HSE06+D3 predicts that an ultrathin sheet of SiS2 (two layers, parallel, S over a deeper S) has a lattice parameter a of 3.258 Å, a mean NN distance of 2.289 Å, a thickness between the outermost atoms of 8.622 Å and a centre-to-centre interlayer spacing of 6.014 Å.
PET-OMat-S (machine-learned potential) predicts that Ti4In [Immm] has a mean atomic volume of 18.2 Å³/atom.